First-principles data

Within Boltzmann equation in the hybrid HSE06, B1 Mn2 O4 (P21/c, #14) is found to have a share of the lattice thermal conductivity that is tunnelling between modes at 300 K by the Boltzmann equation in HSE06 of 13.44 % and a mean width of the phonons, as a share of their frequency, at 300 K by the Boltzmann equation in HSE06 of 2.53 %. Within r2SCAN, a B3 Cd4 Lu1 O10(20-1) slab (Cm, #8) is found to have a surface energy of 0.73 J/m2.